Simulation summary

optB88-vdW run on thorium(IV) nitride in R-3m, #166, neutral interstitial N, supercell of 28 atoms, under nitrogen-rich conditions (remark: doubtful: it includes the strain energy of another functional's geometry) finished: formation energy E_f = 1.99 eV